With DFT (r2SCAN), we obtain for In3AsSb2 (space group P-3m1) (+1.6% uniaxial strain along [0001]) a mean transverse strain ε_trans of -0.515 %.
Calculations on antiperovskite InNSc₃ (pressurized to 4.5 GPa) with WC yield a N(E) within ~0.2 eV of EF of 0.442 states/eV per atom.
With DFT (r2SCAN), we obtain for hexagonal FeInS₇Y₃ (space group P6₃, hexagonal) a formation enthalpy of -1.68 eV atom⁻¹.
Calculations on hexagonal BOs₆Si₂ (space group P-62m, hexagonal) with DFT (r2SCAN) (remark: doubtful: the cell is unstable against strain in DFT) yield a C11 of 364.8 GPa, a C12 of 440.7 GPa, a C13 of 214.1 GPa, a C33 of 637.6 GPa and a C44 of 164.7 GPa.
Calculations on trigonal Fe₂Se₉SnSr₃ (space group P-3m1, trigonal) with DFT (r2SCAN) yield a N(E) within ~0.4 eV of EF of 0.583 states/eV per atom, a spin polarization near the Fermi level of -2.02 % and a maximum spin magnetic moment on a single atom of 2.856 μB.
Calculations on tetragonal CoPt₉W₂ (space group P4/mmm, tetragonal) with EAM (force field) yield a cell volume per atom of 15.2 Å³ per atom.
Calculations on Ge2H7N3O2 (space group P-1) with mBJ (remark: doubtful) yield a hole conductivity effective mass (directional harmonic mean) of 5.385 m_0.
Calculations on monoclinic Ag₅In₄Ni (space group C2/m, monoclinic) with PET-OMat-S (machine-learned potential) yield a formation enthalpy of 0.00 eV atom⁻¹.
With DFT-PBEsol, we obtain for orthorhombic Ag₂BaCu₂EuGe₄ (space group C222, orthorhombic) (+2% [001] uniaxial strain, lateral dimensions fixed) a ⟨dNN⟩ of 2.701 angstrom, a shortest Ge–X distance (X in the first shell) of 2.502 angstrom and a maximum distance from Ge to its first-shell neighbors of 2.596 angstrom.
With PBEsol+SOC, we obtain for hexagonal MgNi₂Te₃ (space group P6₃22, hexagonal) a N(E) within ~0.4 eV of EF of 0.597 states/eV per atom.
With DFT-PBEsol, we obtain for orthorhombic Ge₂MnNiSr (space group F222, orthorhombic) (ordered F222 structure) (remark: doubtful) a magnetic moment per atom of 0.17 Bohr magnetons per atom.
Calculations on cubic CZr₄ (space group Pm-3m, cubic) with PET-OMat-S (machine-learned potential) yield a polycrystalline P-wave velocity of 5.374 km s⁻¹, an isotropic aggregate VS of 2.778 km s⁻¹ and a θD from the mean sound velocity of 342.9 K.
With DFT-PBEsol, we obtain for α-NbPd₃ (under biaxial strain of +1.2% in the (001) plane) a N(E) within ~0.2 eV of EF of 0.480 states/eV per atom, an average electron speed at the Fermi level of 4.478 10⁵ m/s, a strain-induced change in total energy of 3.977 meV atom⁻¹ and a ⟨σ∥⟩ (tension positive) of 3.582 GPa.
Calculations on rhombohedral As₂Te₃ (uniaxial strain ∥ [0001]: +2.4%) with DFT (LDA) yield a calculated minimum direct band gap of 0.244 eV. Experiment gives unstrained As2Te3 (monoclinic, C2/m) a band gap of 1.0 eV (0 K).
With PBEsol+D3(BJ), we obtain for triclinic C₃H₆N₁₀O₃ (space group P1, triclinic) a hole conductivity effective mass (directional harmonic mean) of 1.877 m_0.
With OFR2, we obtain for orthorhombic InMg₃Te₄ (space group Cmmm, orthorhombic) (remark: doubtful: it includes the strain energy of another functional's geometry) a formation enthalpy of -0.73 eV atom⁻¹.
Calculations on rhombohedral CuF₆Si (space group R-3, rhombohedral) with DFT-PBEsol yield a N(E) within ~0.2 eV of EF of 0.663 states/eV per atom, a spin polarization near the Fermi level of -100 % and a maximum spin magnetic moment on a single atom of 0.780 μB.
With DFT-PBEsol, we obtain for tetragonal Co₄Ru (space group I4/m, tetragonal) a calculated energy gap of 0.00 eV.
Calculations on monoclinic Al₂S₂Se₃ (space group Cm, monoclinic) (uniaxial strain ∥ [010]: +2%) with optB88-vdW yield an average electron effective mass of 0.62 m_0.
Calculations on monoclinic Ag₂CuNiO₄ (space group P2/m, monoclinic) with CHGNet 0.3.0 (machine-learned potential) (remark: without LO-TO splitting) yield a maximum zone-center phonon frequency (no LO-TO splitting) of 477 1/cm.
Calculations on cubic Ba₂CoO₆U (space group Fm-3m, cubic) with optB88-vdW+U (remark: doubtful) yield a N(E) within ~0.2 eV of EF of 0.594 states/eV per atom and a spin polarization near the Fermi level of -99.69 %.
Calculations on beta-BaCu₂S₂ (+1.8% shear deformation between [001] and [100]) with MACE-MPA-0 (machine-learned potential) yield a minimum optical phonon frequency ω_min at the Γ point (imaginary modes negative) of 55.57 1/cm.
Calculations on hexagonal Ba₃BiNa₃P₂ (space group P-62m, hexagonal) (pressurized to 3 GPa) with DFT (r2SCAN) yield a calculated energy gap of 1.13 eV.
Calculations on orthorhombic CoNi₄PdPt₂Si₄ (space group Amm2, orthorhombic) with HSEsol yield a N(E) within ~0.4 eV of EF of 0.211 states/eV per atom.